First-principles data

Formula & Case & Theory & Mo 5s character of the added electron's orbital in the geometry-optimised anion [%] & Mo 4d character of the added electron's orbital in the geometry-optimised anion [%] & r.m.s. radius of the attached electron's orbital in the geometry-optimised anion [Å] \\
\hline
gaseous MoHCl & name: chlorohydridomolybdenum & ωB97M-V//ωB97X-D3(BJ) & 51 & 46 & 1.8 \\
gaseous MoHF & name: fluorohydridomolybdenum & ωB97M-V//ωB97X-D3(BJ) & 54 & 44 & 1.8 \\